Computed values

bare wurtzite ZnO(10-10), F atom (bonded to 2 Zn of the surface) of the adsorbed product of the step WF5* → WF4* + F* (earlier: WF6 dissociates at its bond to F), coverage 0.75 per nm² by r²SCAN on r²SCAN+rVV10 geometries (remark: the product may have lower forms) -> ground-state Bader charge of F -0.74 e, q_Bader(F) with the core hole (hole charge included) -0.01 e, gain in QTAIM electron population of the adsorbate due to the core hole (exaggerates the charge transfer) 0.23
CoSi₂ [#225], V_Si–F complex, 1 Si and 2 Co around the fluorine atom by r2SCAN -> net Bader charge of fluorine -0.86 e, fluorine atomic volume V from Bader partitioning 9.9 Å3
bare monoclinic HfO2(-111), F atom (bonded to N; one of 3 alike) of intact adsorbed NF3, coverage 0.76 per nm² by r²SCAN on r²SCAN+rVV10 geometries (remark: at best metastable, as a reacted form is lower; less sure, as electrons probably drifted into a level that the hole pulls down) -> q_Bader(F) with the core hole (hole charge included) 0.21 e, gain in QTAIM electron population of the adsorbate due to the core hole (exaggerates the charge transfer) 0.32